beta-Si3N4 (P63/m), C on Si's site next to Hf on Si's site, net spin 1 μB at charge +1 and 0 μB at charge 0, in a metastable form at charge +1 / DD-r2SCAN + one-dimensional multiphonon theory with HSE06 coupling (remark: from an extrapolated curve; near or past the s-wave limit, so it only shows fast capture; such values missed their lab check badly, and real capture can be far faster) / hole trapping cross-section at room temperature, direct multiphonon mechanism, trap charge 0 before capture 4.7e-14 cm²
corundum (aluminium oxide), complex of interstitial hydrogen and a carbon atom occupying an oxygen lattice site, M_tot = 1 μ_B at q = 0, M_tot = 0 μ_B at q = -1 / HISS (remark: from an extrapolated curve; such barriers missed their lab check, and real ones can be far lower) / hole capture barrier Eb (classical, CCD, initial charge state q = -1) 2.39 eV
chlorine-doped TiO2 in the anatase (I41/amd) structure (Cl on 1.56% of O sites, 9.1×10²⁰ Cl atoms per cm³), q = 0 dopants in a periodic supercell, undoped-host r2SCAN lattice parameters, site symmetry Cs, scalar-relativistic / LAK on r2SCAN geometries (remark: not checked against measurements; another form is close in energy, and other methods may prefer it) / scattering potential of the dopant for conduction electrons (product of cell volume and r.m.s. matrix element, wave vector change 0.66 Å⁻¹, 0.12 eV from the band edge) 28 eV Å³
fluorinated h-La2O3(0001) with F, rearranged, at 0.8 adsorbed HF per nm², reaction HF(g) → HF(surface, split or whole), in-plane supercell area: 1.20 nm2 / rev-vdW-DF2//r2SCAN+rVV10 (remark: not checked against measurements; a rebuilt layer, which a real surface needn't reach) / mean energy of reaction for building up this coverage from zero -1.05 eV
wurtzite aluminum nitride, complex of a vacancy on the nitrogen sublattice and an yttrium atom occupying an aluminum lattice site, q = +1 / r2SCAN (remark: such values missed their lab check) / mean N 1s BE shift vs. defect-free bulk in the initial-state approximation (2 atoms 2.6 Å from the defect centre, lower-valued of 2 groups at this distance) 0.10 eV / initial-state N 1s core-level binding energy shift relative to the pristine crystal for an atom 2.6 Å from the defect center (higher value of 2 inequivalent site types at that distance) 0.19 eV / initial-state chemical shift of the nitrogen 1s binding energy for one atom 2.8 Å from the centre of the defect, referenced to the perfect lattice 1.18 eV / mean N 1s BE shift vs. defect-free bulk in the initial-state approximation (2 atoms 3.2 Å from the defect centre, lower-valued of 2 groups at this distance) 0.74 eV / initial-state N 1s core-level binding energy shift relative to the pristine crystal, averaged over 2 atoms at 3.2 Å from the defect center (higher value of 2 inequivalent site types at that distance) 0.82 eV / initial-state chemical shift of the N 1s binding energy with respect to the defect-free host, averaged over 2 atoms located 3.6 Å from the center of the defect 0.66 eV
monoclinic HfO2 (P21/c), vacancy of O next to a vacancy of O, on the O site with 4 Hf neighbours at a mean 2.20 Å and the O site with 3 Hf neighbours at a mean 2.08 Å, net spin 1 μB at charge +1 and 0 μB at charge 0 / r2SCAN (remark: such values missed their lab check) / lattice relaxation energy in charge state +1, starting from the relaxed structure of charge state 0 0.74 eV / HR factor, q = +1, starting at the q = 0 geometry 25 / ħΩ (charge +1, +1/0 configuration coordinate) 22 meV / lattice relaxation energy in charge state 0, starting from the relaxed structure of charge state +1 0.71 eV / HR factor, q = 0, starting at the q = +1 geometry 24 / ħΩ (charge 0, +1/0 configuration coordinate) 21 meV
a-InZnO (In:Zn = 1:5), H atom (neighbours Zn at 1.69 Å (which has 3 O), Zn at 1.76 Å (4 O); nearest O at 2.41 and 2.55 Å) at an O vacancy with one H 2.7 Å away (charge 0; as H on metal; the missing O was bonded to 1 In and 2 Zn; the metals nearest to the vacant site are In at 1.7 Å, Zn at 2.2 Å, Zn at 2.5 Å, Zn at 2.6 Å and Zn at 3.1 Å) / r2SCAN (remark: not checked against measurements; a learned potential made the glass; this form is never the stable one in HSE06) / A_iso(¹H) 78.2 MHz / ¹H HFCC (smallest-magnitude principal component) 76.7 MHz / principal hyperfine parameter Aii of ¹H (second largest in magnitude) 77.0 MHz / principal ¹H hyperfine coupling constant of greatest magnitude 80.7 MHz
diamond(100)-(2×1), with one F on each dimer atom, etch step (*C)2(*CF)CF + F(g) → (*C)2CF2 + *CF• (F• breaking the C-C dimer bond), 1.01 nm² cell / r2SCAN+rVV10 / ΔZPE of activation from the adsorbed state 0.01 eV / ZPE correction to the transition-state energy (vs. separated reactants) 0.02 eV / zero-point correction to the adsorption energy before reaction 0.01 eV / zero-point contribution to the reaction energy, referenced to the separated reactants and taken to the product 0.09 eV